Calculated properties

Crystal, Space group, System, Functional, Remark, Result
Ti₆BP₂, #189, "neutral vacancy on the Ti sublattice (12-fold site), 27-atom host supercell, chemical potentials taken from the elemental phases", hybrid DFT (HSE06), doubtful: it includes the strain energy of another functional's geometry, formation energy 3.98 eV
Cu₃VS₄, #121, "Mo-for-vanadium substitution, 1-in-4 replacement", DFT (r2SCAN), -, substitution energy 1.31 eV
HgZnSSe, #160, "neutral vacancy on the S sublattice, 28-atom host supercell, chemical potentials taken from the elemental phases", DFT (PBEsol), -, formation energy 1.74 eV
Ti6C3O2, C2/m, "(110) surface, 8.7 Å film", TM, -, work function 3.35 eV
NaAg₂TlSe₂, #164, "Br-for-Se substitution, 1-in-18 replacement", DFT (r2SCAN), doubtful, substitution energy 0.15 eV
Ba₂PdAg₃Bi₄, #115, "Mg-for-Ag substitution (4-fold site), dopant: Mg, 8.33%", EV93, doubtful, density of states within about 0.4 eV of the Fermi level 0.426 states/eV per atom
CrCo₃, #123, -, r2SCAN+rVV10, -, density of states within about 0.4 eV of the Fermi level 0.910 states/eV per atom; spin polarisation near the Fermi level -25.82 %; largest spin moment on one atom 1.926 μB
Ir7Al, Immm, -, PET-MAD-S 1.6 (machine-learned potential), -, volume 14.1 Å³ per atom